Computed values

formula & system & theory & remark & +4/+3 CTL relative to the Al$_{0.25}$Ga$_{0.75}$N VBM [eV] & +3/+1 CTL relative to the Al$_{0.25}$Ga$_{0.75}$N VBM [eV] & +2/+1 CTL relative to the Al$_{0.25}$Ga$_{0.75}$N VBM [eV] \\
\hline
O vacancy with 2 N in place of 2 O beside it near the interface of Al2O3 on Al0.25Ga0.75N(0001) & amorphous Al$_2$O$_3$ on Al$_{0.25}$Ga$_{0.75}$N(0001) (Ga face), interface no. 1, 0.8 Å from the interface into the Al$_2$O$_3$ & TASK & one site in one model; one charge is only metastable; the glass itself may hold the carrier; the same calculation in HSE06 missed its lab check & -0.61 & -0.24 & -0.55 \\